Computed values

With B2GP-PLYP-D3(BJ)//ωB97X-D3(BJ), we obtain for the gas-phase dissociative ionization e⁻ + Htriaz → (CH3)2CHNNNH⁺ + iPr + 2 e⁻ (parent molecule: 1,3-diisopropyltriazene) (remark: this method's mean absolute error is over its lab check's limit) a thermodynamic energy threshold E_thr at 0 K of 10.14 eV. Calculations on the gas-phase DEA channel InCl3(thf) + e⁻ → InCl3⁻ + THF (thf: tetrahydrofuran) with r2SCAN-D4//ωB97X-D3(BJ) (remark: not checked against measurements) yield a thermodynamic energy threshold E_thr at 0 K of -1.37 eV. Calculations on the gas-phase dissociative ionization e⁻ + RhCp(CO)(OH2) → RhCp(OH2)⁺ + CO + 2 e⁻ with PBE0-D3(BJ)//ωB97X-D3(BJ) (remark: not checked against measurements) yield a thermodynamic energy threshold E_thr at 0 K of 8.03 eV. Calculations on non-resonant production of the N⁺/S⁻ ion pair by electron impact on gaseous NS with B2GP-PLYP-D3(BJ)//ωB97X-D3(BJ) (remark: not checked against measurements) yield a thermodynamic energy threshold E_thr at 0 K of 17.16 eV. With B2GP-PLYP-D3(BJ)//ωB97X-D3(BJ), we obtain for the gas-phase ion-pair formation e⁻ + HfCl3(NHMe) → HfCl2(NHMe)⁺ + Cl⁻ + e⁻ (remark: not checked against measurements) a thermodynamic energy threshold E_thr at 0 K of 8.71 eV. With PBE0-D3(BJ)//ωB97X-D3(BJ), we obtain for the gas-phase dissociative ionization e⁻ + NiCl2(OH2) → NiCl2 + H2O⁺ + 2 e⁻ (remark: not checked against measurements) a thermodynamic energy threshold E_thr at 0 K of 13.14 eV. Calculations on the gas-phase dissociative electron attachment e⁻ + AlH3(NEtMe2) → AlH3⁻ + NEtMe2 with CCSD(T)//ωB97X-D3(BJ) (remark: not checked against measurements) yield a thermodynamic energy threshold E_thr at 0 K of 1.01 eV. Calculations on the gas-phase dissociative electron attachment e⁻ + Ta(NtBu)(NMe2)3 → Ta(NMe2)3⁻ + NtBu with PBE0-D3(BJ)//ωB97X-D3(BJ) (remark: not checked against measurements) yield a thermodynamic energy threshold E_thr at 0 K of 6.17 eV.